Simulation summary

* monoclinic zirconia (space group No. 14), complex of Ta on the Zr site and Cl on the O site, charge +1, spin 1/2, on the O site with 3 Zr at a mean 2.09 Å, about C1 symmetry, nucleus: Zr with 7 O at 2.04 to 2.32 Å, 4.0 Å from the atom with the most spin: r2SCAN on HSE06 geometries atomic spin population (Voronoi partitioning) 0.025 electrons
* interstitial O near the interface of amorphous HfO2 on amorphous SiO2, 3.4 Å into the amorphous HfO2 from interface 2, bonded to 2 O at charge +2, bonded to 4 Hf at charge -2: TASK (remark: one site in one model; one charge is only metastable; the glass itself may hold the carrier; its depth differs with its charge; the same calculation in HSE06 missed its lab check) Et − Ev (+1/0), a-HfO2 -0.59 eV
* amorphous In-Ga-Zn oxide (In:Ga:Zn = 1:3:2), Ga atom (with a share of the trapped electrons; neighbours O at 1.86, 1.90, 1.91 and 2.10 Å; nearest metal In at 2.74 Å; 1.76 Å from the defect) at an O vacancy (charge 0; the missing O was bonded to 1 In and 2 Ga; nearest metals Ga at 1.8 Å, In at 1.8 Å, Ga at 2.8 Å, Ga at 3.3 Å and Zn at 3.3 Å): r2SCAN (remark: a learned potential made the glass) additional s electron count in the atom's sphere compared with its defect-free value 0.05
* otherwise H-passivated 4H-SiC(0001) surface with bilayer-high steps, reaction CH3* + H* → CH4(g) (recombinative desorption) at an atom of a step's edge and a top atom bonded to it (C-CH3 and Si-H), 2.62 nm² cell: ωB97M-V//r2SCAN+rVV10 (remark: not checked against measurements) reaction energy with products at infinite separation 1.94 eV
* aqueous TaO(OH)2-OTaO(OH)2 + H3PO4 reaction (Ta–O cleavage, Ta2O5 cluster model), 1 further explicit water, etchant at 1 mol/L, a path on which the metal first binds the new group: B3LYP-D4/C-PCM (remark: this method missed its lab check; the metal has fewer neighbors than in many solids, so may react far more easily than its film; the metal may hold too few waters; ωB97M-V's barriers on metals are below measured ones; forms with a further bridge, which can be much lower, were left out) ΔG(lower → upper point) at T = 25 °C using the barrier-determining pair from ωB97M-V 56.7 kJ mol⁻¹
* supported Re cluster (5 atoms) on clean TiO2(110) in the rutile structure, unreacted with the surface: rev-vdW-DF2 (remark: the same calculation in r2SCAN+rVV10 missed its lab check; depends on the slab's thickness) total energy difference, heaped or upright configuration minus flat-lying configuration -1.69 eV
* α-quartz silica (space group No. 154), complex of interstitial Na and Ge on the Si site, net spin 0 μB at charge +1 and 1 μB at charge 0, in a metastable form at charge +1: r2SCAN (remark: one charge is never the lowest (negative U); one vibration describes it poorly; from an extrapolated curve; such values missed their lab check) Huang-Rhys parameter for charge state 0, from the relaxed geometry of charge state +1 99
* amorphous indium gallium zinc oxide with an atomic ratio of In:Ga:Zn = 3:2:1, In atom (neighbours O at 2.13, 2.17, 2.17 and 2.22 Å; H at 1.79 Å; nearest metal In at 3.25 Å; 1.79 Å from the defect) at an O vacancy holding one H (charge -1; as H on metal; the missing O was bonded to 2 In, 1 Ga and 1 Zn; nearest metals Ga at 2.1 Å, In at 2.1 Å, Zn at 2.5 Å, In at 2.5 Å and In at 3.6 Å): r2SCAN (remark: not checked against measurements; a learned potential made the glass; metals trap two of the electrons, and in HSE06 such forms are almost never as stable as charge +1; includes a lasting rearrangement of the glass; without the cell's charged background, about 0.2 eV higher per unit of positive charge; with the core hole its sign may differ) initial-state In 1s core-level binding energy shift relative to the In average in the defect-free film -0.08 eV, initial-state indium 1s core-electron binding energy minus that of the same atom without the defect -0.43 eV
* gas-phase dissociative ionization e⁻ + CoCp(CO)(CNMe) → CoCp(CO)⁺ + CNMe + 2 e⁻, CNMe: methyl isocyanide: B2GP-PLYP-D3(BJ)//ωB97X-D3(BJ) (remark: not checked against measurements; the double hybrid and the other functionals disagree; a ground state's spin is unsure) thermochemical threshold at 0 K 10.24 eV
* RuSi (space group Pm-3m), K on Ru's site, rich limits set by the pure elements or spontaneous vacancies, ignoring other compounds: optB86b-vdW on r2SCAN geometries (remark: not checked against measurements; may not be converged with the cell's size) heat of solution of bulk potassium at the Ru-rich limit 6.47 eV, heat of solution of bulk potassium at the Si-rich limit 5.87 eV
* WSe2 (5 ML, AbA BcB AbA BaB AcA stacking), sites lettered from the bottom, anions in capitals: optB86b-vdW (remark: not checked against measurements; sensitive to the choice of valence shells) interlayer binding energy per interface 24.98 meV/Å²
* cobalt disilicide (space group No. 225), fluorite-type structure, under a constant hydrostatic tension of 2 GPa, in shear on (001) along [110], other stresses relaxed, stress and strain counted from the hydrostatic state: r2SCAN (remark: the structure may change to another form before the highest stress; past the first instability in r2SCAN) min. Co-Si distance at max. stress (neighbors defined at zero strain) 2.19 Å, maximum Co–Si bond length at peak stress (bonds as defined in the unstrained crystal) 2.68 Å, d_min(Si–Si) at peak stress (neighbor pairs of the unstrained lattice) 2.42 Å, longest Si–Si bond length at peak stress (bonds as defined in the unstrained crystal) 3.05 Å